{"compound": "ZrIrGa₅ intermetallic", "space_group": "P4/mmm", "system": "vanadium-for-Zr substitution, substituted fraction x = 1/4", "method": "PBEsol", "near-Fermi-level density of states (DOS, window half-width ≈ 0.4 eV) [states/eV per atom]": 0.454, "electron spin polarization in an energy window around EF [%]": 14.67, "total magnetic moment per cell [μB]": 1.829, "maximum site-projected spin moment [μB]": 1.669}